Calculated properties

Cu substituting for Si at the Σ13 (510)[001] symmetric tilt grain boundary in diamond-cubic Si, substituting for Si 0.9 Å from the boundary plane, charge 0, one solute atom per 1.51 nm² by r2SCAN (remark: not checked against measurements) → ΔE_seg (bulk Si substitutional reference, negative = exothermic segregation) -0.79 eV